Computed values

r2SCAN meta-GGA run on α-Al2O3 (space group R-3c), interstitial Ni, net spin 2 μB at charge +2 and 1 μB at charge +1 (remark: from an extrapolated curve; such barriers missed their lab check, and real ones can be far lower) finished: classical capture barrier from the configuration-coordinate curves (electron capture at charge +2) = 0.67 eV
r²SCAN+rVV10 run on Ge(100)-(2×1), with one F on each dimer atom, etch step (*Ge)2(*GeF)GeF + F2(g) → (*Ge)(*GeF)GeF2 + *GeF (F2 breaking the Ge-Ge back bond), 1.28 nm² cell finished: change in the cell's outward dipole (after the step, with any gaseous product gone, from the surface before the step) = -0.10 e Å
TASK run on Al on Si's site with added H near the interface of nitrided SiO2 on 4H-SiC(11-20), 2.1 Å into the 4H-SiC from interface 1 (remark: one site in one model; one charge is only metastable; the passivant doesn't stay bonded at the defect; its depth differs with its charge; the same calculation in HSE06 missed its lab check) finished: transition level above valence band of 4H-SiC (0/-1) = 4.74 eV
r2SCAN meta-GGA run on trinickel silicide (Ni3Si) (space group Pm-3m, No. 221), W(Si) (remark: not checked against measurements) finished: solution energy (against bulk W and bulk Si) = 1.79 eV
r²SCAN-D4//rev-vdW-DF2 run on solid Dy(hfac)3(C4H6N2)2 (C4H6N2 has SMILES Cn1ccnc1), molecular crystal, space group C2/c, 2 formula units per primitive cell, an ordered model of a disordered crystal (remark: the same calculation in rev-vdW-DF2 missed its lab check on differences between like compounds; the volume may be wrong, to judge by measurements) finished: static sublimation energy (no vibrations) = 162.1 kJ/mol, sublimation enthalpy at 298 K = 155.2 kJ/mol, D4 dispersion part of the static sublimation energy = 93.4 kJ/mol
RPBE ΔSCF on r²SCAN+rVV10 geometries run on bare cubic TaN(100), distorted, surface N atom (bonded to H and Ta; 1.7 Å above the adsorbate-free surface's top heavy atom) beside reacted H2Se (split into HSe (on Ta) and H (on N)), coverage 0.65 per nm² (remark: its lab check passed, but had no case like this; the thin slab distorts; the surface is metastable, as it has a lower form; the slab is probably too thin, so it may be 0.4 eV off; other products may be lower) finished: core-level N 1s binding energy (from the Fermi level, calibrated to one measured line) = 396.90 eV, core-level N 1s binding-energy shift (relative to the substrate's own line) = -1.55 eV
harmonic transition-state theory on RPBE//rev-vdW-DF2 run on the reaction Ru(dmpd)2* → Ru(CH3C(CH)CHC(CH2)CH3)(dmpd)* + H* on Ru(10-15) precovered with 11.8 H per nm², 1.69 nm² cell, dmpd: 2,4-dimethylpentadienyl (remark: an adsorbed state may be short-lived; may be too fast, as any rise to the separated fragments isn't counted; the reactant is unbound in this method, so this means little) finished: log10 of the forward rate constant in s⁻¹ (200 °C) = 13.0, log10 of the forward rate constant in s⁻¹ (300 °C) = 13.0, log10 of the forward rate constant in s⁻¹ (400 °C) = 13.0
HSE06 on r²SCAN geometries run on a-In2O3, In atom (bonded to 6 O at 2.12 to 2.33 Å), defect-free, quenched sample 5 (remark: such values missed their lab check, which had only other elements; a learned potential made the glass) finished: quadrupole coupling C_Q of ¹¹⁵In = 129 MHz